DFT results

When GaLuO$_4$Zn(0 0 1) (P4$_1$22) is calculated with DFT (r2SCAN), the γ$_{surf}$ is 1.15 J m⁻².